HSE06 on r²SCAN geometries gives a Zn atom (bonded to 4 O; 3.89 Å from the defect) at an O vacancy (charge +2; the missing O was bonded to 1 Ga and 3 Zn; nearest metals Zn at 1.8 Å, Zn at 2.1 Å, Zn at 2.3 Å, Ga at 2.5 Å and Zn at 3.2 Å) in non-crystalline Ga-Zn oxide of metal composition Ga:Zn = 1:5 (remark: such values missed their lab check; a learned potential made the glass) a ⁶⁷Zn NQCC (C_Q) of -26.5 MHz.

r²SCAN predicts that a Zn atom (bonded to 5 O; 3.99 Å from the defect) at an O vacancy (charge +2; the missing O was bonded to 3 Zn; nearest metals Zn at 2.1 Å, Zn at 2.2 Å, Zn at 2.8 Å, Zn at 2.8 Å and Zn at 3.2 Å) in non-crystalline In-Zn oxide of metal composition In:Zn = 1:2 (remark: such values missed their lab check; a learned potential made the glass) has a ⁶⁷Zn NQCC (C_Q) of 12.5 MHz and a quadrupolar asymmetry parameter ηQ of 0.77.

LAK on r²SCAN geometries predicts that a Zn atom (bonded to 4 O at 1.94 to 2.08 Å) in non-crystalline Ga-Zn oxide of metal composition Ga:Zn = 1:1 (non-defective cell, melt-quench realization 3) (remark: such values missed their lab check; a learned potential made the glass) has a ⁶⁷Zn NQCC (C_Q) of 13.3 MHz.